{"formula": "InAl2NP2", "sg": "Imm2", "case": "+1.5% biaxial strain in the (001) plane", "xc": "DFT (LDA)", "ΔE vs. the undeformed cell [meV per atom]": 3.048, "average of the two in-plane principal stresses (tension taken as positive) [GPa]": 1.849}
{"formula": "monoclinic HfZrSnS₆", "sg": "Cm", "case": "(001) biaxial strain, ε = -1%", "xc": "rVV10", "ΔE vs. the undeformed cell [meV per atom]": 2.124, "average of the two in-plane principal stresses (tension taken as positive) [GPa]": -1.479}
{"formula": "trigonal InGa₄AlSb₆", "sg": "P3m1", "case": "-3% strain applied along the [112̄0] axis", "xc": "MACE-MPA-0 (machine-learned potential)", "ΔE vs. the undeformed cell [meV per atom]": 5.757, "σ (uniaxial, tension positive) [GPa]": -2.000}
{"formula": "tetragonal InGaAl₂N₄", "sg": "I4̄2m", "case": "(001) biaxial strain, ε = +2.4%", "xc": "DFT-PBEsol", "ΔE vs. the undeformed cell [meV per atom]": 8.619, "average of the two in-plane principal stresses (tension taken as positive) [GPa]": 4.894}
{"formula": "Si", "sg": "Ia-3", "case": "+5.4% shear strain between [001] and [110]", "xc": "spline MEAM (force field)", "ΔE vs. the undeformed cell [meV per atom]": 14.03, "shear stress component [GPa]": 4.412}
{"formula": "rhombohedral AgInSe₂ (silver indium selenide)", "sg": "R3̄m", "case": "+0.75% strain applied along the [11̄00] axis", "xc": "PET-OMAD-S (machine-learned potential)", "ΔE vs. the undeformed cell [meV per atom]": 0.235, "σ (uniaxial, tension positive) [GPa]": 0.476}
{"formula": "VRh3", "sg": "Pm-3m", "case": "+2.4% uniaxial strain along [001]", "xc": "PET-MAD-S 1.6 (machine-learned potential)", "ΔE vs. the undeformed cell [meV per atom]": 6.747, "σ (uniaxial, tension positive) [GPa]": 6.717}
{"formula": "rhombohedral NaSbSe₂", "sg": "R3̄m", "case": "(112̄0) biaxial strain, ε = -0.75%", "xc": "PBEsol+D3(BJ)", "ΔE vs. the undeformed cell [meV per atom]": 0.787, "average of the two in-plane principal stresses (tension taken as positive) [GPa]": -0.691}
{"formula": "trigonal MgCd₃S₄", "sg": "P3m1", "case": "+3% strain along [0001], no Poisson relaxation", "xc": "PBEsol+D3(BJ)", "ΔE vs. the undeformed cell [meV per atom]": 6.065, "σ (uniaxial, tension positive) [GPa]": 2.705}
{"formula": "trigonal Na₂LiRhH₆", "sg": "P3̄m1", "case": "(0001) biaxial strain, ε = -1.6%", "xc": "DFT-PBEsol", "ΔE vs. the undeformed cell [meV per atom]": 1.247, "average of the two in-plane principal stresses (tension taken as positive) [GPa]": -1.056}
{"formula": "orthorhombic Cs₂PtCl₂Br₂", "sg": "Pmm2", "case": "-3% biaxial strain in (001), no Poisson relaxation", "xc": "DFT-PBEsol", "ΔE vs. the undeformed cell [meV per atom]": 6.464, "average of the two in-plane principal stresses (tension taken as positive) [GPa]": -0.985}
{"formula": "tetragonal ZnSiN₂ (zinc silicon nitride)", "sg": "I4̄2d", "case": "+2.4% biaxial strain in (001), no Poisson relaxation", "xc": "DFT-PBEsol", "ΔE vs. the undeformed cell [meV per atom]": 15.80, "average of the two in-plane principal stresses (tension taken as positive) [GPa]": 9.966}